{"formula": "an O vacancy near the interface of amorphous ZrO2 on amorphous Al2O3", "case": "5.6 Å into the amorphous ZrO2 from interface 2, at a site bonded to 3 Zr", "xc": "HSE06", "remark": "one site in one model; this method missed its lab check", "isotropic Zr-91 hyperfine coupling of the atom with the most spin (charge state +1) [MHz]": -80.2}